{"compound": "Zn3PtBa", "space_group": "Cmc2_1, no. 36", "method": "r2SCAN", "V/N [Å^3/atom]": 21.9}